Calculated properties

MS0 run on orthorhombic SiCN2 (space group Pmn21) finished: atomic volume = 9 Å3/atom